Calculated properties

According to dielectric-dependent PBE0, a film of a-Al$_{0.6}$Pr$_{0.4}$O$_{1.5}$ on gallium nitride (remark: a learned potential made the glass; 4f levels left out) has a computed energy gap of the insulator of 6.18 eV.

According to dielectric-dependent PBE0, amorphous Al0.9La0.1O1.5 on GaN (remark: a learned potential made the glass) has a computed energy gap of the insulator of 7.06 eV.